MgZnZr in P4/nmm, no. 129, [100]–[001] shear strain: +1.5% | r²SCAN+D3(BJ)-ATM | DOS near E_F (about ±0.2 eV): 0.513 states/eV per atom | strain energy: 0.898 meV per atom | shear stress: 0.978 GPa
Mn2CSb in P63/mmc | DFT (PBEsol) (remark: without LO-TO splitting) | highest-frequency Γ mode without LO–TO splitting: 590 cm^-1
O2SnZn in P21/m, no. 11, P = 10 GPa | r²SCAN+D3(BJ) | unit cell dimension a: 4.586 angstrom | lattice parameter b: 3.218 angstrom | c lattice constant: 7.084 angstrom | density: 6.915 g/cm3 | mean distance to the closest neighbouring atom: 2.010 angstrom | minimum distance from Sn to its nearest neighbors: 2.072 angstrom
MnP-type PdGe in Pnma, at 7.5 GPa | optPBE-vdW | DOS near E_F (about ±0.2 eV): 0.248 states/eV per atom
β-PbO in Pbcm, +3.6% biaxial strain in the (100) plane, other dimensions held | revTPSS | effective mass of electrons: 0.36 m_0
wurtzite CdO in P63mc, started as Cmc21 | r2SCAN meta-GGA | Θ_D (elastic): 205.7 K [observed: CdO (cubic, Fm-3m): Debye temperature = 415 K]
Nb2Pt2S10V in P-3m1, no. 164 | DFT-LDA (remark: doubtful: it includes the strain energy of another functional's geometry) | formation energy: -0.91 eV per atom
Cu2HgTiSeTe3 in Cm | DFT (PBEsol) | formation energy: -0.26 eV per atom
C6HfSi4Zr in Cm, no. 8, (001) in-plane biaxial strain of -1% | HSE06 hybrid DFT | effective mass of electrons: 0.33 m_0
Hf2VB6 in P6/mmm | r2SCAN meta-GGA | average volume per atom: 9.2 Å³ per atom
triclinic tetrathiafulvalene (C6H4S4), P = 1.5 GPa | PBEsol+D3 (remark: doubtful) | effective mass of electrons: 3.22 m_0
NbAu5 in Cmmm, +2% biaxial strain in the (001) plane | r2SCAN meta-GGA | DOS near E_F (about ±0.2 eV): 0.758 states/eV per atom | strain energy: 3.087 meV per atom | average in-plane stress (tensile positive): 1.448 GPa
Cu4ScTi in P4/mmm, no. 123 | PBEsol+SOC | DOS near E_F (about ±0.2 eV): 0.456 states/eV per atom | largest atomic spin magnetic moment: 0.229 μB | maximum absolute local orbital moment: 0.003 μB
CuPdSn in P4/nmm, no. 129 | MACE-MPA-0 (machine-learned potential) | minimum optical phonon frequency ω_min at the Γ point (imaginary modes negative): 56.01 cm^-1
Bi2O3 in P31c, no. 159, (0001)-plane biaxial strain: -3.6%, cell clamped out of plane | MACE-MPA-0 (machine-learned potential) | strain energy: 13.72 meV per atom | average in-plane stress (tensile positive): -4.131 GPa
Cr3N7Ti2Zr2 in R3m, no. 160 | r2SCAN meta-GGA | DOS near E_F (about ±0.4 eV): 0.259 states/eV per atom | degree of spin polarisation around E_F: -24.69 % | largest atomic spin magnetic moment: 2.509 μB